First-principles data

1. α-cristobalite SiO2(101) with a single-silanol density of 4.9 nm⁻², band of the bend of OH bonded to Zr (2 modes per cell) at the reacting site before the step Zr-O-H* + Hf(NMe2)4 → Zr-O-Hf(NMe2)3* + HNMe2 (earlier: ZrCl4 binds at O-H and loses Cl as HCl, then H2O replaces the grafted group's Cl with OH, releasing HCl (three times)), 1.6 nm² cell: rev-vdW-DF2 (remark: not checked against measurements; less sure, as it couples to atoms that were held) IR band intensity per simulation cell (electric field along the surface normal) 4.2 km/mol
2. β-Si3N4(0001) with 6.0 NH2 and 6.0 NH per nm², band of the twist of NH2 bonded to two Si (mixed with the Mo-N stretch of N bonded to Mo and Si; one mode per cell) at the reacting site after the step N-H* + MoCl5 → N-MoCl4* + HCl, 1.5 nm² cell: r2SCAN+rVV10 (remark: not checked against measurements; other bonds also changed, which the equation doesn't show; the product may have lower forms) IR band intensity per simulation cell (electric field along the surface normal) 65 km/mol